- HfO2 in P42/nmc: LDA theoretical band gap 4.47 eV; vs measured: HfO2 (phase not stated): band gap 5.8 eV (approximate value)